With r²SCAN+rVV10, we obtain for an anatase TiO2/HfO2 (100) superlattice (2 and 2 cation planes in turn, stress-free, space group Pmna, the ideal anatase cell's axes) (remark: not checked against measurements; functionals give different space groups) a lattice constant a of 3.852 Å, a lattice constant b of 3.922 Å, a lattice constant c of 10.081 Å and a volume per formula unit of 38.07 Å³.
With GGA-PBEsol, we obtain for layered hexagonal GaN co-doped with 16.7 cat% Mg and 16.7 cat% Si, held flat (εxx = εyy = -2% referred to the wurtzite phase's (0001) plane, one SQS realization, Ga32Mg8Si8N48) (remark: not checked against measurements) a lattice constant a of 3.108 Å and a lattice constant c of 5.342 Å.
With r²SCAN, we obtain for the polar Pca2₁ phase of Hf0.5Zr0.5O2 with 12.5 cat.% Tm and compensating vacancies on 3.12% of O sites (no applied stress, one SQS realization with cell contents Hf14Zr14Tm4O62) (remark: not checked against measurements) a lattice constant a of 5.266 Å, a lattice constant b of 5.084 Å and a lattice constant c of 5.132 Å.
With r²SCAN, we obtain for layered hexagonal (held flat) AlN with Mg on 25% of the cation sites and Zr on 25% of the cation sites, with the dopants filling adjacent basal planes in turn (stress-free, Al24Mg12Zr12N48 cell) (remark: not checked against measurements) a lattice constant a of 3.556 Å and a lattice constant c of 4.272 Å.
Calculations on wurtzite ZnS containing 33.3 at.% cadmium relative to total cations (no applied stress, one SQS realization with cell contents Zn32Cd16S48) with r²SCAN (remark: not checked against measurements) yield a lattice constant a of 3.922 Å and a lattice constant c of 6.418 Å.
Calculations on anatase TiO2 with 3 B for Ti and 1 interstitial B in 16 formula units (lowest arrangement found, stress-free, space group P1, the ideal anatase cell's axes a ≤ b) with DFT-LDA (remark: not checked against measurements) yield a lattice constant a of 3.769 Å, a lattice constant b of 3.784 Å, a lattice constant c of 9.223 Å, a volume per formula unit of 32.86 Å³ and a largest deviation of a cell angle from 90° of 1.5 degrees.
Calculations on layered hexagonal AlN co-doped with 8.33 cat% Ca and 8.33 cat% Ti, held flat (εxx = εyy = 0% referred to the wurtzite phase's (0001) plane, one SQS realization, Al40Ca4Ti4N48) with r²SCAN (remark: not checked against measurements) yield a lattice constant a of 3.184 Å and a lattice constant c of 4.489 Å.
Calculations on layered hexagonal GaN co-doped with 8.33 cat% Zn and 8.33 cat% Hf, held flat (εxx = εyy = 0% referred to the wurtzite phase's (0001) plane, one SQS realization, Ga40Zn4Hf4N48) with r²SCAN+rVV10 (remark: not checked against measurements) yield a lattice constant a of 3.220 Å and a lattice constant c of 5.006 Å.